r²SCAN+rVV10 gives CuAlGeS4 (I-4, No. 82) an elastic shear modulus of 35 GPa and a modulus of elasticity in tension of 86 GPa. r²SCAN+rVV10 gives Ge3Se4 (I222, No. 23) a mass per unit volume of 4.75 g/cm³ and an energy of cohesion of 3.43 eV/atom.